Computed values

compound & symmetry & case & method & solution energy of F on the N site [eV] & solution energy of F on the N site at saturation [eV] & misfit volume of substitutional fluorine on the nitrogen sublattice [Å^3] \\
\hline
rhombohedral N3 Sn2 Ti5 & R-3m & F at infinite dilution & DFT-r2SCAN & -3.13 & 1.50 & 4.7 \\
η-Ta2N3 & - & F at infinite dilution & DFT-PBEsol & -2.85 & 0.58 & 3.1 \\
cubic N8 Ta1 Ti7 & Fm-3m & F at infinite dilution & DFT-r2SCAN & -2.96 & 1.39 & 4.6 \\